Computed values

Q: What does r2SCAN+rVV10 give for atomic Cl adsorbed on clean Cu(111) (coverage of 1.14 nm⁻²)?
A: The surface preparation energy (distortion to the adsorption geometry) is 0.07 eV, the adsorbate-slab interaction energy, excluding deformation energies is -3.66 eV, the nonlocal dispersion component of E_ads is -0.17 eV, the change in zero-point energy upon adsorption is 0.03 eV and the maximum harmonic frequency of the adsorbate is 274 cm^-1.

Task: estimate the r2SCAN+rVV10 result for trisilylamine adsorbed on fluorinated monoclinic HfO2(-111), with 18.3 F per nm² (adsorbed as the whole molecule, 0.76 per square nanometre) (remark: the surface is metastable, as it has a lower form; a bond of the surface opens).
Answer: surface preparation energy (distortion to the adsorption geometry) 0.27 eV, E_def(adsorbate) 0.12 eV, adsorbate-slab interaction energy, excluding deformation energies -1.07 eV and nonlocal dispersion component of E_ads -0.40 eV

Q: What does r2SCAN+rVV10 give for SiH2I2 adsorbed on bare TiN(100) (coverage 0.86 per nm², intact) (remark: partly dissociated, with a bond stretched by over 18%)?
A: The surface preparation energy (distortion to the adsorption geometry) is 0.66 eV, the E_def(adsorbate) is 3.16 eV, the adsorbate-slab interaction energy, excluding deformation energies is -6.40 eV, the nonlocal dispersion component of E_ads is -0.52 eV, the change in zero-point energy upon adsorption is -0.03 eV and the maximum harmonic frequency of the adsorbate is 2171 cm^-1.

Q: What does r2SCAN+rVV10 give for pyridine adsorbed on amorphous SiO2 with 4.1 F per nm² (adsorbed as the whole molecule, 0.69 per square nanometre) (remark: one small patch, and a learned potential made the glass; the surface is metastable, as it has a lower form)?
A: The surface preparation energy (distortion to the adsorption geometry) is 1.05 eV, the E_def(adsorbate) is 0.02 eV, the adsorbate-slab interaction energy, excluding deformation energies is -1.75 eV and the nonlocal dispersion component of E_ads is -0.27 eV.

Task: estimate the r2SCAN+rVV10 result for Hf(OtBu)4 adsorbed on β-Si3N4(0001) with 6.0 F and 6.0 NH per nm² (adsorbed as the whole molecule, 0.67 per square nanometre).
Answer: surface preparation energy (distortion to the adsorption geometry) 0.01 eV, E_def(adsorbate) 0.06 eV, adsorbate-slab interaction energy, excluding deformation energies -0.88 eV and nonlocal dispersion component of E_ads -0.74 eV

Q: What does r2SCAN+rVV10 give for hydroxylated bixbyite Y2O3(111) (3.1 bridging OH per nm²) with adsorbed AlCl3 (adsorbed as the whole molecule, 0.52 per square nanometre)?
A: The surface preparation energy (distortion to the adsorption geometry) is 0.79 eV, the E_def(adsorbate) is 1.02 eV, the adsorbate-slab interaction energy, excluding deformation energies is -5.93 eV, the nonlocal dispersion component of E_ads is -0.37 eV, the change in zero-point energy upon adsorption is 0.04 eV and the maximum harmonic frequency of the adsorbate is 789 cm^-1.

Q: What does r2SCAN+rVV10 give for NO on amorphous Al2O3 with 7.2 OH/nm² (adsorbed as the whole molecule, 0.90 per square nanometre) (remark: one small patch, and a learned potential made the glass; the surface is metastable, as it has a lower form)?
A: The surface preparation energy (distortion to the adsorption geometry) is 0.06 eV, the E_def(adsorbate) is 0.00 eV, the adsorbate-slab interaction energy, excluding deformation energies is -0.46 eV, the nonlocal dispersion component of E_ads is -0.12 eV, the change in zero-point energy upon adsorption is 0.04 eV and the maximum harmonic frequency of the adsorbate is 1963 cm^-1.

Q: What does r2SCAN+rVV10 give for AlMe3 adsorbed on GaN(10-10), with one NH2 on each top Ga and one H on each top N (coverage 1.01 per nm², intact)?
A: The surface preparation energy (distortion to the adsorption geometry) is 0.42 eV, the E_def(adsorbate) is 0.45 eV, the adsorbate-slab interaction energy, excluding deformation energies is -2.45 eV and the nonlocal dispersion component of E_ads is -0.38 eV.